compound & system & theory & remark & overall barrier including desorption (largest rise from any state to a later one) [eV] \\
\hline
(011̄2) GaF₃ with one additional GaF₃ unit & ligand transfer F* + Si(CH3)4 → CH3* + SiF(CH3)3, which hands CH3 to the added Ga atom (originally bonded to 6 F), A = 2.01 nm² per surface cell & HSE06-D3(BJ)//r2SCAN+rVV10 & r2SCAN+rVV10 missed its lab check on barriers; a higher saddle may lie on the way; a surface atom is also pulled from its site; the barrier may be largely the molecule's release from another site; the product has a lower form; the saddle covers only part of the step; the saddle may be that of another motion & 1.28 \\